DFT results

low-cristobalite SiO₂(101) surface with 4.9 F per 100 Å², etch step (*O)SiF3 + HF(g) → *OH + SiF4(g) (HF breaking the last Si-O back bond; once the site has reacted with 2 HF), supercell cross-section 1.63 nm²
functional: r2SCAN+rVV10
remark: this method missed its lab check on barriers
activation energy from the adsorbed state: 1.25 eV
energy of the transition state with respect to the infinitely separated reactants: 0.81 eV
reverse barrier from the adsorbed products: 1.31 eV
effective activation energy Ea,eff (largest rise from any state to any subsequent state, desorption included): 1.25 eV

clean Si(001)-2×1, band of the antisymmetric deformation of SiH3 bonded to Sn (2 modes per cell) at the reacting site after the step SiH4(g) → SiH3* + H* (at the two atoms of one dimer (bare Si and bare Sn)), 2.4 nm² cell
functional: DFT-PBEsol
remark: not checked against measurements; the product may have lower forms; rough, from few k-points
total in-plane IR intensity per cell (both components added): 110 km/mol

InGaZnO₄ (No. 10), nearest-neighbor V_Zn–Sn_Ga pair, cation-ordered phase, lowest-total-energy configuration at each defect charge
functional: DD-r2SCAN
remark: not checked against measurements
lowest principal elastic dipole moment at charge -1 and EF = Ev (positive sign: defect expands the lattice): 4.6 eV
second-largest principal value of the elastic dipole tensor Pij at q = -1 with the Fermi level at the valence band edge (positive sign for expansion): 10.0 eV
elastic dipole tensor, max. principal value (q = -1, EF at VBM, > 0 for expansion): 10.6 eV

amorphous ternary oxide containing indium and gallium in a mole ratio of 1 to 1, O atom (neighbours Ga at 1.85 Å (which has 4 O), Ga at 1.89 Å (4 O), In at 2.06 Å (4 O); 2.78 Å from the defect) at an O vacancy (charge +1; the missing O was bonded to 2 In and 1 Ga; nearest metals Ga at 2.0 Å, In at 2.1 Å, In at 2.2 Å, Ga at 3.7 Å and In at 3.7 Å)
functional: DFT (r2SCAN)
remark: not checked against measurements; a learned potential made the glass; this form is never the stable one in HSE06
A_iso(¹⁷O): -57.0 MHz
smallest-magnitude principal component of the oxygen-17 hyperfine interaction: -49.3 MHz
intermediate-magnitude ¹⁷O A-tensor principal component: -49.6 MHz
largest-magnitude principal value of the ¹⁷O hyperfine tensor: -72.2 MHz

clean (110) surface of molybdenum, reaction Mo(PhEt)2 → C16H19Mo* + H* (by C-H scission; Mo(PhEt)2 = bis(ethylbenzene)molybdenum) at a full inhibitor layer of aniline (bound by aniline → C6H6N* + ½ H2; 2.6 per nm²), surface cell area 1.54 nm², p = 10 Pa
functional: transition-state theory on r2SCAN+rVV10
remark: not checked against measurements; a spectator ligand has slipped on or left its metal; an unconfirmed saddle; other bonds change too; the inhibitors move aside, over an unknown barrier; with estimated vibrations
log10 of the rate constant of the reverse reaction in s⁻¹ at 250 °C: -4.6

gaseous Cu(acac)(PF3)⁻, doublet, anion of: (acetylacetonato)(trifluorophosphine)copper
functional: ωB97X-D3(BJ)
Hirshfeld charge q(Cu): 0.29 e
sum of Hirshfeld atomic charges over the acetylacetonate ligand: -0.59 e
Hirshfeld charge on coordinated phosphorus trifluoride: -0.70 e
unpaired spin population on copper from Hirshfeld analysis: 0.09
Hirshfeld spin population on the acetylacetonato ligand: 0.01
Hirshfeld spin population on the trifluorophosphine ligand: 0.90

isolated Mn adatom on the bare AlN(101̄0) surface
functional: rev-vdW-DF2
remark: the same calculation in r2SCAN+rVV10 missed its lab check on metal adatoms
adatom binding energy relative to the free atom (negative = bound): -2.102 eV

the reaction SiCl3I* → SiCl2I* + Cl* on Ni-terminated δ-Ni2Si(100) (axes b < a < c)
functional: harmonic transition-state theory on RPBE//rev-vdW-DF2
remark: the saddle is mainly another motion than the bond's breaking
log10 k_fwd (s⁻¹) at 200 °C: 8.1
log10 k_fwd (s⁻¹) at 300 °C: 8.9
log10 k_fwd (s⁻¹) at 400 °C: 9.5
log10 of the reaction probability per incident gas molecule at 300 °C: -6.8

W at the (10-13)[1-210] symmetric tilt grain boundary in hcp Ru, one solute atom per 0.67 nm²
functional: DFT (r2SCAN)
remark: only its sign was checked against measurements; the host has moments that may be an artifact
effect of solute on work of separation, per solute atom, Rice-Wang (positive = cohesion-enhancing, negative = embrittling), ground-state solute site on either fracture surface: 0.02 eV
W_sep(segregated) − W_sep(clean), solute at the lowest-energy site on either fracture surface: 0.00 J m-2

hydroxylated monoclinic ZrO₂(1̄11) with 4.5 bridging OH nm⁻², reaction O-H* + Hf(NMe2)4 → O-Hf(NMe2)3* + HNMe2 (Hf(NMe2)4 = tetrakis(dimethylamido)hafnium) at a full inhibitor layer of butanethiol (bound by BuSH + OH* → C4H9S* + H2O; 3.0 per nm²), surface cell area 1.33 nm², p = 10 Pa
functional: transition-state theory on HSE06-D3(BJ)//r2SCAN+rVV10
remark: not checked against measurements; with estimated vibrations
log10 of the net turnover frequency in s⁻¹ at 150 °C, neglecting competing reactions: -11.8
log10 of the net turnover frequency in s⁻¹ at 250 °C, neglecting competing reactions: -11.1
log10 of the net turnover frequency in s⁻¹ at 350 °C, neglecting competing reactions: -10.6

three-step thermal Rh ALD (Rh(C₂H₄)₂(acac) → NH₃ → H₂) on Rh(111), doses: 10 Pa for 2 s then 100 Pa for 10 s then 100 Pa for 10 s, with 5 s purges, acac: acetylacetonate
functional: a mean-field microkinetic model on r2SCAN+rVV10//rev-vdW-DF2 (worse than guessing on published processes)
remark: this model missed its lab check; the model has no sink for the precursor's carbon, so any that stays limits growth; the slab's lower magnetic state isn't used; no growth of Rh; that may be false, as this functional puts deposition too far uphill; not yet steady
net Rh deposition per ALD cycle at 100 °C: 0.010 atoms/nm²

chlorine-modified Y₂O₃(111) (bixbyite, bare starting surface, 6.2 substitutions/nm², each replacing one O with 2 Cl), 1.94 nm^2 surface supercell
functional: r2SCAN+rVV10
remark: a rebuilt layer, which a real surface needn't reach
mean net atomic charge (Bader) before modification, surface Y that gains 3 added Cl neighbors: 2.18 e
q_Y from Bader analysis, averaged over surface Y with 3 bonded added Cl, after modification: 2.18 e
dbb(Y–O), mean over intact back bonds, before modification, surface Y bonded to 3 added Cl: 2.247 Å
final mean length of surviving Y–O back bonds at surface Y coordinated by 3 added Cl: 2.252 Å